The reaction O-BMe2* + NH3 → O-BMe(NH2)* + CH4 (co-reactant's ligand exchange; following O-H* + BMe3 → O-BMe2* + CH4; the grafted B is bonded to one O of the surface) on (101) surface of α-cristobalite SiO₂ with 4.9 Q³ silanols per nm² (lateral cell size 1.63 nm²) was studied in transition-state theory on r2SCAN+rVV10 (remark: this method missed its lab check on barriers), where its log10 of the rate of crossing the barrier in s⁻¹ (from the gas at 1 Torr, per free site, 100 °C) equals -8.6, its log10 of the rate of crossing the barrier in s⁻¹ (from the gas at 1 Torr, per free site, 200 °C) equals -6.9, its log10 of the rate of crossing the barrier in s⁻¹ (from the gas at 1 Torr, per free site, 300 °C) equals -5.9, its log10 of the rate of crossing the barrier in s⁻¹ (from the gas at 1 Torr, per free site, 400 °C) equals -5.1, its log10 of the rate constant of crossing the barrier in s⁻¹ (from the adsorbed state, 100 °C) equals -7.9 and its log10 of the rate constant of crossing the barrier in s⁻¹ (from the adsorbed state, 200 °C) equals -3.8.
Within transition-state theory on rev-vdW-DF2//r2SCAN+rVV10, the etch step (*Ge)2(*GeH)Ge• + COF2(g) → (*Ge)2(*GeH)GeF + COF(g) (the dangling bond taking F from COF2) on H/Ge(100)-(2×1) with H-Ge-Ge-H dimers (1.28 nm² slab model) (remark: r2SCAN+rVV10 missed its lab check on barriers; semilocal DFT tends to lower or remove radicals' barriers) is found to have a log10 of the rate of crossing the barrier in s⁻¹ (from the gas at 1 Torr, per free site, 25 °C) of -11.7, a log10 of the rate of crossing the barrier in s⁻¹ (from the gas at 1 Torr, per free site, 250 °C) of -5.5, a log10 of the rate of crossing the barrier in s⁻¹ (from the gas at 1 Torr, per free site, 600 °C) of -1.9, a log10 of the rate constant of crossing the barrier in s⁻¹ (from the adsorbed state, 25 °C) of -4.0 and a log10 of the rate constant of crossing the barrier in s⁻¹ (from the adsorbed state, 250 °C) of 3.1.